Computed values

[TASK] an O vacancy near the interface of amorphous ZrO2 on amorphous Al2O3, 5.4 Å into the amorphous ZrO2 from interface 1 (remark: one site in one model; a metastable level in HSE06; the same calculation in HSE06 missed its lab check): E(+1/0) − E_V, with E_V of amorphous ZrO₂ = 3.67 eV